formula	system	theory	remark	energy of the unreacted molecule adjacent to the bond vs. the isolated molecule and guest-free glass [eV]
non-crystalline HfO2	reaction Hf-O + H2O → Hf-OH + H-O of one molecule with one Hf-O bond, one typical site: 2.21 Å bond, attacked Hf with 6 O neighbors, leaving O with 4 Hf neighbors, angles to the bond 92°, 97° and 121°	r2SCAN+rVV10	not checked against measurements; a learned potential made the glass; other bonds change too; the search is unsure in glasses with a metal	0.85
hydrogenated amorphous silicon carbonitride (SiCN:H) with 39% H (modelled as Si36N22C28H54)	reaction Si-C + HCl → Si-Cl + H-C of one molecule with one Si-C bond, at one 1.85 Å bond picked as typical, with the attacked Si bonded to 1 H, 1 N and 2 C, and the leaving C to 1 H and 3 Si at angles of 106°, 110° and 116° to the bond	r2SCAN+rVV10	not checked against measurements; the glass is a bond-switching model	-0.23
non-crystalline Si4O5N2	reaction Si-O + HF → Si-F + H-O of one molecule with one Si-O bond, one representative site, d(Si–O) = 1.61 Å, ∠Si–O–Si = 167°, attacked Si bound to 2 O + 2 N, leaving O to 2 Si	r2SCAN on r2SCAN+rVV10 geometries	not checked against measurements; a learned potential made the glass	-0.26
amorphous SiOCN with 11% H (modelled as Si40O40N18C10H14)	reaction Si-O + H2 → Si-H + H-O of one molecule with one Si-O bond, at one 1.63 Å bond picked as typical, with the attacked Si bonded to 3 O and 1 C, and the leaving O to 2 Si at an angle of 160° to the bond	r2SCAN on r2SCAN+rVV10 geometries	not checked against measurements; the glass is a bond-switching model	0.31
non-crystalline Hf2Si2O5N2	reaction Si-O + HF → Si-F + H-O of one molecule with one Si-O bond, at one 1.59 Å bond picked as typical, with the attacked Si bonded to 2 O and 2 N, and the leaving O to 1 Si and 1 Hf at an angle of 171° to the bond	r2SCAN on r2SCAN+rVV10 geometries	not checked against measurements; a learned potential made the glass; other bonds change too; the search is unsure in glasses with a metal	-0.71
OH-containing amorphous SiO2 (OH/Si molar ratio 1/6, cell composition Si36O75H6)	reaction Si-O + NH3 → Si-NH2 + H-O of one molecule with one Si-O bond, attack on Si bonded to 4 O, cleaving one typical 1.61 Å bond to O that bridges 2 Si at 134°	rev-vdW-DF2 on r2SCAN+rVV10 geometries	not checked against measurements; the glass is a bond-switching model	-0.33
BPSG oxide with atomic ratios B/Si = 3/14 and P/Si = 2/14 (simulation cell Si28B6P4O75)	reaction B-O + H2O → B-OH + H-O of one molecule with one B-O bond, at a single typical bond 1.38 Å long, where the attacked boron has 3 B–O bonds and the leaving oxygen has 1 O–B and 1 O–P bonds 142° apart	r2SCAN+rVV10	not checked against measurements; the glass is a bond-switching model	-0.52
hydrogenated amorphous silicon carbide (SiC:H) with 42% H (modelled as Si40C44H60)	reaction Si-Si + H2 → Si-H + H-Si of one molecule with one Si-Si bond, at one 2.41 Å bond picked as typical, with the attacked Si bonded to 3 C and 1 Si, and the leaving Si to 3 C and 1 Si at angles of 100°, 104° and 118° to the bond	r2SCAN on r2SCAN+rVV10 geometries	not checked against measurements; the glass is a bond-switching model; other bonds change too; the molecule is no longer intact at the start	1.89
SiO2 (amorphous, densified)	reaction Si-O + H2O → Si-OH + H-O of one molecule with one Si-O bond, attack on Si bonded to 4 O, cleaving one typical 1.63 Å bond to O that bridges 2 Si at 131°	PBE0-D3(BJ) on r2SCAN+rVV10 geometries	not checked against measurements; the glass is a bond-switching model; other bonds change too	-0.06
amorphous AlN	reaction Al-N + NH3 → Al-NH2 + H-N of one molecule with one Al-N bond, at one 2.06 Å bond picked for a low transition state, with the attacked Al bonded to 5 N, and the leaving N to 4 Al at angles of 99°, 116° and 137° to the bond	PBE0-D3(BJ) on r2SCAN+rVV10 geometries	not checked against measurements; a learned potential made the glass; other bonds change too; the search is unsure in glasses with a metal	0.30
Si22C22O33H66 supercell representing low-k OSG (SiCOH) with one terminal methyl per Si	reaction Si-CH3 + HCl → Si-Cl + CH4 of one molecule with one Si-CH3 bond, attack on Si bonded to 2 O and 2 C, cleaving one 1.85 Å bond to C that carries 3 H and 1 Si, at 111°, 111° and 113° to that bond, site chosen for low TS energy	r2SCAN+rVV10	not checked against measurements; the glass is a bond-switching model	-0.35
non-crystalline Ta2O5	reaction Ta-O + H2 → Ta-H + H-O of one molecule with one Ta-O bond, attack on Ta bonded to 6 O, cleaving one typical 2.02 Å bond to O that bridges 2 Ta at 167°	r2SCAN+rVV10	not checked against measurements; a learned potential made the glass; the search is unsure in glasses with a metal	-0.05
amorphous organosilicate dielectric (SiCOH) averaging 0.67 methyl groups per silicon atom (simulated as Si27C18O45H54)	reaction Si-O + H2O → Si-OH + H-O of one molecule with one Si-O bond, one representative site, d(Si–O) = 1.63 Å, ∠Si–O–Si = 145°, attacked Si bound to 3 O + 1 C, leaving O to 2 Si	PBE0-D3(BJ) on r2SCAN+rVV10 geometries	not checked against measurements; the glass is a bond-switching model	-0.40
amorphous Si40O70 (SiOₓ, x = 1.75)	reaction Si-Si + HF → Si-F + H-Si of one molecule with one Si-Si bond, at one 2.35 Å bond picked for a low product, with the attacked Si bonded to 3 O and 1 Si, and the leaving Si to 3 O and 1 Si at angles of 106°, 111° and 113° to the bond	r2SCAN+rVV10	not checked against measurements; the glass is a bond-switching model	-0.51
amorphous GeO2	reaction Ge-O + HF → Ge-F + H-O of one molecule with one Ge-O bond, at one 1.77 Å bond picked for a low product, with the attacked Ge bonded to 4 O, and the leaving O to 2 Ge at an angle of 114° to the bond	r2SCAN+rVV10	not checked against measurements; a learned potential made the glass	-0.46
Si32P4O74 supercell representing PSG with Si/P = 8	reaction P-O + H2O → P-OH + H-O of one molecule with one P-O bond, at a single typical bond 1.54 Å long, where the attacked phosphorus has 4 P–O bonds and the leaving oxygen has 1 O–P and 1 O–Si bonds 157° apart	PBE0-D3(BJ) on r2SCAN+rVV10 geometries	not checked against measurements; the glass is a bond-switching model; other bonds change too	0.31
non-crystalline Si2N2O	reaction Si-O + NH3 → Si-NH2 + H-O of one molecule with one Si-O bond, one representative site, d(Si–O) = 1.61 Å, ∠Si–O–Si = 122°, attacked Si bound to 3 O + 1 N, leaving O to 2 Si	rev-vdW-DF2 on r2SCAN+rVV10 geometries	not checked against measurements; a learned potential made the glass; other bonds change too	0.26
Si28B24N54C8H10 model of amorphous SiBCN with 8 at.% hydrogen	reaction Si-C + H2 → Si-H + H-C of one molecule with one Si-C bond, for one representative 1.9 Å Si–C bond, attacked Si coordinated by 3 N and 1 C, leaving C by 2 B and 2 Si, at 99°, 107° and 119° to the breaking bond	rev-vdW-DF2 on r2SCAN+rVV10 geometries	not checked against measurements; the glass is a bond-switching model; this glass's gap and easiest reactions may be those of defects	-0.20
BSG oxide with a 4:15 B-to-Si atomic ratio (simulation cell Si30B8O72)	reaction Si-O + HF → Si-F + H-O of one molecule with one Si-O bond, one bond selected for low ETS, r = 1.62 Å, CN(attacked Si) = 4 O, CN(leaving O) = 2 Si, θ(Si–O–Si) = 130°	rev-vdW-DF2 on r2SCAN+rVV10 geometries	not checked against measurements; the glass is a bond-switching model	-0.39
fluorosilicate glass (SiOF) with 7% F (modelled as Si36F8O68)	reaction Si-F + HF → Si-F + HF of one molecule with one Si-F bond, at one 1.59 Å bond picked for a low product, with the attacked Si bonded to 1 F and 3 O, and the leaving F to 1 Si	r2SCAN+rVV10	not checked against measurements; the glass is a bond-switching model	-0.48
silicon-rich hydrogenated amorphous silicon nitride (SiN:H) with 13% H (modelled as Si52N56H16)	reaction Si-N + NH3 → Si-NH2 + H-N of one molecule with one Si-N bond, at one 1.75 Å bond picked for a low transition state, with the attacked Si bonded to 3 N and 1 Si, and the leaving N to 1 H and 2 Si at angles of 109° and 123° to the bond	r2SCAN+rVV10	not checked against measurements; the glass is a bond-switching model	-0.96
amorphous Si3N4	reaction Si-N + HF → Si-F + H-N of one molecule with one Si-N bond, at one 1.78 Å bond picked for a low transition state, with the attacked Si bonded to 4 N, and the leaving N to 3 Si at angles of 116° and 125° to the bond	r2SCAN on r2SCAN+rVV10 geometries	not checked against measurements; a learned potential made the glass	0.31
carbon-doped oxide (SiCOH) with one CH3 for every three Si (amorphous Si30C10O55H30 model)	reaction Si-CH3 + H2O → Si-OH + CH4 of one molecule with one Si-CH3 bond, attack on Si bonded to 3 O and 1 C, cleaving one 1.83 Å bond to C that carries 3 H and 1 Si, at 110°, 111° and 112° to that bond, site chosen for low TS energy	r2SCAN+rVV10	not checked against measurements; the glass is a bond-switching model	-0.02
amorphous SiOₓ with x = 1.5 (modelled as Si44O66)	reaction Si-Si + H2O → Si-OH + H-Si of one molecule with one Si-Si bond, at one 2.42 Å bond picked for a low transition state and for a low product, with the attacked Si bonded to 2 O and 2 Si, and the leaving Si to 2 O and 2 Si at angles of 102°, 111° and 117° to the bond	rev-vdW-DF2 on r2SCAN+rVV10 geometries	not checked against measurements; the glass is a bond-switching model	-0.25